Calculated properties

Mo(110), with half a layer of O in threefold hollows (2×1), C atom (bonded to 3 H and C) of intact adsorbed HexSH, coverage 0.89 per nm² | r²SCAN ΔSCF on r²SCAN+rVV10 geometries (remark: its lab check passed, but had no case like this; at best metastable, as a reacted form is lower; the hole is probably overscreened in this small cell) | core-level C 1s binding energy (from the Fermi level, calibrated to one measured line) 284.45 eV
rearranged form of amorphous SiO2 with F, one impact of a neutral 5 eV Cl atom, incident along the normal, aimed at a point 0.1 Å from the highest Si atom, on a line that passes 0.89 Å from F 0.8 Å above the top and 0.10 Å from Si 0.4 Å below the top, slab at 0 K, at the moment of the greatest force on the projectile | r²SCAN molecular dynamics (remark: one trajectory, not a mean; a learned potential made the glass) | force on the projectile 6.9 eV/Å | distance from the projectile to the nearest F atom 1.85 Å | depth of the projectile (below the host's highest atom, negative above it) -2.28 Å | kinetic energy of the projectile 2.71 eV
Si(100) (2×1) reconstructed surface with every dimer atom capped by one H, reaction MoOF4 → MoOF4* (in which the surface's Si-H bond parts), 1.18 nm² cell, gas at 10 Pa | transition-state theory on HSE06-D3(BJ)//r²SCAN+rVV10 (remark: r2SCAN+rVV10 missed its lab check on sticking probabilities; a higher saddle may lie on the way; a spin crossing wasn't calculated; an electron probably moves on adsorption; its electronic state is in doubt; other bonds change too; the path was followed in a higher electronic state; with estimated vibrations) | log10 of the net rate per site in s⁻¹, ignoring competing reactions (150 °C) -8.8 | log10 of the net rate per site in s⁻¹, ignoring competing reactions (250 °C) -7.0 | log10 of the net rate per site in s⁻¹, ignoring competing reactions (350 °C) -5.7 | log10 of the net rate per site in s⁻¹, ignoring competing reactions (450 °C) -4.8
CH$_3$C(O)OOH + GeF(OH)$_2$(SiH$_3$) → CH$_3$COOH + GeF(OH)$_2$(OSiH$_3$) (in water), undissociated molecules at 1 mol/L in pure water, no explicit solvent | PBE0-D3(BJ)/SMD//B3LYP-D4 (remark: checked against only a few measurements) | Gibbs energy of reaction at 25 °C -413.2 kJ/mol
the aqueous cleavage of the Ge-Si bond of Ge(SiH3)(OH)2-SiH3 (a cluster model of SiGe) by HF2⁻, 2 further explicit waters, etchant at 1 mol/L, associative path | ωB97M-V/C-PCM//B3LYP-D4 (remark: this method missed its lab check; the change with temperature is unreliable; ωB97M-V's barriers for Ge and SiGe are far above those from measured etch rates) | log10 of the Eyring rate per bond in s⁻¹ (80 °C, 1 mol/L of etchant) -7.5
bare a-InGaZnO$_4$, reacted Ta(NMe2)5 (split into C8H24N4Ta (on Ga and O) and C2H6N (on Ga)), coverage 0.86 per nm² | r²SCAN on r²SCAN+rVV10 geometries (remark: one small patch, and a learned potential made the glass; other products may be lower) | shift of the vacuum level by the adsorbate (relative to the adsorbate-free surface) -1.54 eV
gaseous MoCp(OMe)2⁺, singlet, cation of: (cyclopentadienyl)dimethoxomolybdenum | ωB97X-D3(BJ) | zero-point energy 4.656 eV
gaseous SnHBr2, name: dibromohydridotin | ωB97X-D3(BJ) | Hirshfeld charge on the Sn atom 0.39 e | Hirshfeld charge on the H atom -0.05 e | Hirshfeld charge on each Br atom -0.17 e | Hirshfeld spin population on the Sn atom 0.63 | Hirshfeld spin population on the H atom 0.13 | Hirshfeld spin population on each Br atom 0.12
monoclinic HfO$_2$, sulfur incorporated on the oxygen sublattice (SO), on the O site with 3 Hf neighbours at a mean 2.08 Å, net spin 0 μB at charge +4 and 1 μB at charge +3, in a metastable form at charge +3 | HISS (remark: it has rearranged away from the named sites; the same atoms are lower as another defect; a lower electronic state was found; one charge is never the lowest (negative U); such values missed their lab check) | vertical emission energy if radiative (electron capture at charge +4) 1.89 eV
gas-phase dissociation Si(CH2Ph)F3⁺ → SiF3⁺ + CH2Ph | ωB97M-V//ωB97X-D3(BJ) (remark: not checked against measurements) | dissociation energy at 0 K 4.07 eV
the gas-phase dissociation LaCl2I⁻ → LaCl2 + I⁻ | ωB97M-V//ωB97X-D3(BJ) (remark: not checked against measurements) | dissociation energy at 0 K 2.50 eV
rutile modification of TiO$_2$, (101) film strained 25% of the way to the lattice of MoO2, space group P1 | r²SCAN+rVV10 (remark: not checked against measurements; its symmetry isn't settled) | mean bond length of Ti 1.958 Å | shortest bond of Ti 1.909 Å | effective coordination number of Ti 5.9 | largest displacement of Ti from its ideal site 0.06 Å | largest displacement of O from its ideal site 0.02 Å
gaseous TiCl4(SMe2)⁻, doublet, anion of: tetrachloro(dimethyl sulfide)titanium | ωB97X-D3(BJ) | Hirshfeld charge on the Ti atom 0.21 e | least positive Hirshfeld charge on one Cl atom -0.35 e | most positive Hirshfeld charge on one Cl atom -0.30 e | Hirshfeld charge on the dimethyl sulfide ligand 0.06 e | Hirshfeld spin population on the Ti atom 0.90 | lowest Hirshfeld spin population on one Cl atom 0.01
the gas-phase ion-pair formation e⁻ + HfS2 → HfS⁺ + S⁻ + e⁻ | r²SCAN-D4//ωB97X-D3(BJ) (remark: not checked against measurements) | thermochemical threshold energy at 0 K 10.30 eV
interstitial H atom in a symmetric Pt(111)/amorphous Al$_2$O$_3$/Pt(111) structure, 1.1 Å from the electrode's outer plane at interface 1, 9.9×10¹³ per cm² | HSE06 (remark: one site in one model; run without spin) | number of Bader electrons that the electrode gains from the defect -0.01 | Bader charge of the H atom 0.01 e
NH$_2$/NH-terminated β-Si$_3$N$_4$(10$\bar{1}$0) (4.5 NH$_2$/nm², 4.5 NH/nm²), etch step (*N)3Si(NH2) + HF(g) + HF(g) → (*N)2SiF(NH2) + *NH + HF(g) (HF breaking the Si-N back bond, with a second HF as the proton's relay), 1.32 nm² cell | HSE06-D3(BJ)//r²SCAN+rVV10 (remark: not checked against measurements; a better way to the gas may need less) | desorption energy of the gaseous product 0.87 eV
ring fragment cyclo[CH(SiH$_3$)CHCHCHCH] adsorbed on the Si-terminated TaSi$_2$(10$\bar{1}$2) facet | r²SCAN+rVV10//rev-vdW-DF2 (remark: the same calculation in rev-vdW-DF2 missed its lab check; an adsorbed state has a lower form, perhaps behind a barrier; some starts fell apart, so it may be short-lived) | adsorption energy (negative if bound) -1.33 eV | formation energy (against SiH4(g), CH4(g) and H2(g)) 5.43 eV
RhF6 adsorbed on Rh(111) | rev-vdW-DF2 | zero-point energy change on adsorption -0.02 eV | net Bader charge on the adsorbate -1.28 e | work function change on adsorption (one adsorbate per 1.01 nm²) 2.18 eV | highest harmonic wavenumber of the adsorbate 633 cm-1
w-Al$_{0.750}$Y$_{0.250}$N with a 180° domain wall on (10$\bar{1}$0), the zigzag inversion boundary IDB*, one random arrangement of 216 sites | LDA on r²SCAN+rVV10 geometries (remark: not checked against measurements) | wall energy 114 mJ/m² | mean barrier for the wall to move one step, held flat 391 mJ/m²
Cl loss from SiHCl$_3$⁺ to give SiHCl$_2$⁺ in the gas phase | ωB97M-V//ωB97X-D3(BJ) (remark: not checked against measurements) | dissociation energy at 0 K 1.17 eV
gas-phase dissociation AlCl2(dmp) → AlCl(dmp) + Cl, dmp: 3-dimethylaminopropyl | PBE0-D3(BJ)//ωB97X-D3(BJ) (remark: not checked against measurements) | bond dissociation energy at 0 K 5.30 eV
cubic BAs, molybdenum incorporated on the boron sublattice (MoB) | r²SCAN (remark: the spin is unsure) | unpaired electrons (charge +1) 2 | unpaired electrons (charge 0) 1 | unpaired electrons (charge -1) 0.0 | local moment on the Mo atom (charge +1, in its PAW sphere) 1.68 μB | local moment on the Mo atom (charge 0, in its PAW sphere) 0.82 μB
amorphous InGaZnO_x (In/Ga/Zn molar ratio 5/1/3), O atom (bonded to 3 In and 1 Zn at 2.07 to 2.21 Å), defect-free, quenched sample 2 | r²SCAN with semicore states (remark: such values missed their lab check; a learned potential made the glass) | quadrupole coupling C_Q of ¹⁷O -2.63 MHz
wurtzite Al$_{0.75}$Sc$_{0.25}$N with Mg on 12.5% of the cation sites and compensating vacancies on 4.17% of the N sites, stress-free, one quasi-random Al30Sc12Mg6N46 cell | r²SCAN+rVV10 | density 3.195 g/cm³ | effective polar phonon frequency (perpendicular to c) 589 cm-1 | effective polar phonon frequency (along c) 456 cm-1